First-principles data

According to ωB97M-V/SMD//B3LYP-D4, the Ti(OH)₂F-OTi(OH)₃ cluster model of TiO₂ at the third transition state of titanium–oxygen bond scission by HF₂⁻ in water (3 further explicit waters, etchant at 1 mol/L, a path on which the metal first binds the new group; at this point: Ti-O breaks) has a Ti-O Wiberg bond order (bond to the leaving group) of 0.07, an intrinsic atomic orbital charge on the central Ti of 1.62 e and an intrinsic atomic orbital charge on the leaving O of -0.80 e.
At the ωB97M-V/SMD//B3LYP-D4 level, TS2 (Ti(OH)₂F-OTi(OH)₃ + HCl, Ti–O cleavage, TiO₂ cluster model, aq.) (3 further explicit waters, etchant at 1 mol/L, its parts already together, a path on which the metal first binds the new group; at this point: H transfer) shows a Ti-O Wiberg bond order (bond to the leaving group) of 0.48, an intrinsic atomic orbital charge on the central Ti of 1.37 e and an intrinsic atomic orbital charge on the leaving O of -0.78 e.
At the ωB97M-V/SMD//B3LYP-D4 level, the third transition state in the aqueous cleavage of the Ti-O bond of Ti(OH)2F-OTi(OH)3 (a cluster model of TiO2) by HF with H3O⁺ (3 further explicit waters, etchant at 1 mol/L, its parts already together, a path on which the metal first binds the new group; at this point: Ti-O breaks) shows a Ti-O Wiberg bond order (bond to the leaving group) of 0.03, an intrinsic atomic orbital charge on the central Ti of 1.62 e and an intrinsic atomic orbital charge on the leaving O of -0.74 e.
At the ωB97M-V/SMD//B3LYP-D4 level, the transition state in the aqueous cleavage of the Ti-O bond of Ti(OH)3-OSi(OH)3 (a cluster model of a silicate of Ti) by OH⁻ (3 further explicit waters, etchant at 1 mol/L, hydrolysis; at this point: Ti-O breaks) (remark: the vibrations don't confirm a saddle) shows a Ti-O Wiberg bond order (bond to the leaving group) of 0.09, an intrinsic atomic orbital charge on the central Ti of 1.40 e and an intrinsic atomic orbital charge on the leaving O of -0.92 e.
According to ωB97M-V/SMD//B3LYP-D4, the second transition state in the aqueous cleavage of the Ti-O bond of Ti(OH)3-OSi(OH)3 (a cluster model of a silicate of Ti) by F⁻ (3 further explicit waters, etchant at 1 mol/L, a path on which the metal first binds the new group; at this point: 2 H transfers) has a Ti-O Wiberg bond order (bond to the leaving group) of 0.37, an intrinsic atomic orbital charge on the central Ti of 1.48 e and an intrinsic atomic orbital charge on the leaving O of -0.96 e.
At the ωB97M-V/SMD//B3LYP-D4 level, the third intermediate in the aqueous cleavage of the Ti-O bond of TiF3-OTi(OH)3 (a cluster model of TiO2) by HF2⁻ (3 further explicit waters, etchant at 1 mol/L, a path on which the metal first binds the new group; at this point: with the bond whole and a new group other than water on the metal) shows a Ti-O Wiberg bond order (bond to the leaving group) of 0.36, an intrinsic atomic orbital charge on the central Ti of 1.65 e and an intrinsic atomic orbital charge on the leaving O of -0.79 e.
At the ωB97M-V/SMD//B3LYP-D4 level, the third transition state in the aqueous cleavage of the Ti-O bond of Ti(OH)3-OTi(OH)3 (a cluster model of TiO2) by two HF (3 further explicit waters, etchant at 1 mol/L, its parts already together, a path on which the metal first binds the new group; at this point: Ti-F forms and 2 H transfers) shows a Ti-O Wiberg bond order (bond to the leaving group) of 1.02, an intrinsic atomic orbital charge on the central Ti of 1.56 e, an intrinsic atomic orbital charge on the leaving O of -0.75 e and a Ti-F Wiberg bond order (forming bond) of 0.06.
According to ωB97M-V/SMD//B3LYP-D4, the second intermediate in the aqueous cleavage of the Ti-O bond of Ti(OH)3-OTi(OH)3 (a cluster model of TiO2) by H2O2 (keeping its O-O bond) (3 further explicit waters, etchant at 1 mol/L, a path on which the metal first binds the new group; at this point: with the bond whole and a new group other than water on the metal) has a Ti-O Wiberg bond order (bond to the leaving group) of 0.89, an intrinsic atomic orbital charge on the central Ti of 1.49 e and an intrinsic atomic orbital charge on the leaving O of -0.75 e.
According to ωB97M-V/SMD//B3LYP-D4, the third saddle point along the reaction path for Ti–O bond rupture by HF in water-solvated Ti(OH)₃-OTi(OH)₃ (cluster model for TiO₂) (3 further explicit waters, etchant at 1 mol/L, a path on which the metal first binds the new group; at this point: Ti-O breaks) has a Ti-O Wiberg bond order (bond to the leaving group) of 0.09, an intrinsic atomic orbital charge on the central Ti of 1.56 e and an intrinsic atomic orbital charge on the leaving O of -0.77 e.
According to ωB97M-V/SMD//B3LYP-D4, the third transition state in the aqueous cleavage of the Ti-O bond of Ti(OH)3-OTi(OH)3 (a cluster model of TiO2) by H2O2 (keeping its O-O bond) (3 further explicit waters, etchant at 1 mol/L, a path on which the metal first binds the new group; at this point: Ti-O forms and H transfer) has a Ti-O Wiberg bond order (bond to the leaving group) of 0.70, an intrinsic atomic orbital charge on the central Ti of 1.47 e, an intrinsic atomic orbital charge on the leaving O of -0.77 e and a Ti-O Wiberg bond order (forming bond) of 0.50.
At the ωB97M-V/SMD//B3LYP-D4 level, the fourth transition state in the aqueous cleavage of the Ti-O bond of Ti(OH)2F-OTi(OH)3 (a cluster model of TiO2) by H2O2 (keeping its O-O bond) (3 further explicit waters, etchant at 1 mol/L, a path on which the metal first binds the new group; at this point: H transfer) shows a Ti-O Wiberg bond order (bond to the leaving group) of 0.70, an intrinsic atomic orbital charge on the central Ti of 1.51 e and an intrinsic atomic orbital charge on the leaving O of -0.80 e.
According to ωB97M-V/SMD//B3LYP-D4, the TiF₃-OTi(OH)₃ cluster model of TiO₂ in the second intermediate state of titanium–oxygen bond scission by HF₂⁻ in water (3 further explicit waters, etchant at 1 mol/L, a path on which the metal first binds the new group; at this point: with the bond whole and a new group other than water on the metal) has a Ti-O Wiberg bond order (bond to the leaving group) of 0.60, an intrinsic atomic orbital charge on the central Ti of 1.63 e and an intrinsic atomic orbital charge on the leaving O of -0.73 e.